First-principles data

MACE-MPA-0 (machine-learned potential) predicts that Ag2InGaSeTe3 (P1) has a bulk modulus B of 38 GPa.
PET-MAD-S 1.6 (machine-learned potential) predicts that HgCd4S4Te (Cm) has a bulk modulus B of 54 GPa.
SevenNet-0 (machine-learned potential) gives Ni2CoTi2Si4 (P3m1) a bulk modulus B of 151 GPa.
r2SCAN predicts that Pb2CN2Br2 (C2/m) has a bulk modulus B of 32 GPa.